DFT results

[r2SCAN+D3(BJ)] monoclinic In1 Sb2 Se2 Te2 (P2/m): density of states within about 0.4 eV of the Fermi level = 0.333 states/eV per atom
[r2SCAN+SOC] orthorhombic Al5 Ge1 (Cmmm): density of states within about 0.4 eV of the Fermi level = 0.382 states/eV per atom
[r²SCAN] cubic Ir3 Mn1 (Pm-3m), (111) surface, thickness t = 8.7 Å: density of states within about 0.2 eV of the Fermi level = 1.186 states/eV per atom, spin polarisation near the Fermi level = 25.86 %, largest spin moment on one atom = 3.998 μB
[rMS-RPBEl] CrB-type TiB, (100) surface, thickness t = 9.8 Å: work function = 3.66 eV
[r²SCAN] hexagonal Sc1 Zr8 (P6/mmm): formation energy = -0.04 eV per atom
[optB86b-vdW] cubic Pd1 Rh1 Y1 Zn1 (F-43m): calculated band gap = 0.00 eV
[AM05] tetragonal Cu2 In1 O4 (I41/a), neutral antisite Cu on the In sublattice (Cu_In), 28-atom simulation cell: density of states within about 0.4 eV of the Fermi level = 0.439 states/eV per atom
[GGA-PBEsol] triclinic As1 Cu1 O4 Pb1 (P-1): volume = 15.1 Å³ per atom
[GGA-PBEsol] BaPtGa3 (I4mm), (100) surface, 13.4 Å film: density of states within about 0.2 eV of the Fermi level = 0.598 states/eV per atom
[optB88-vdW] Mg5IrPt4 (P4/mmm), neutral Mg-on-Pt antisite (next to 8 Mg and 6 Pt), 40-atom cell: density of states within about 0.4 eV of the Fermi level = 0.349 states/eV per atom
[PET-OMat-S (machine-learned potential)] tetragonal Pt1 Ta1 Zn2 (P4mm): volume = 15.4 Å³ per atom
[HSE] Y2SbTe (P4/mmm), (110) surface, 18.3 Å film (remark: doubtful): density of states within about 0.2 eV of the Fermi level = 0.302 states/eV per atom